ordered Ga0.25Al0.75P (No. 215), Er incorporated on the Al sublattice (Er_Al), ordered phase of the alloy by HSE06 → nearest-neighbour Er–P distance, charge state 0 2.64 Å, Er displacement from the ideal lattice site, charge state 0 0.02 Å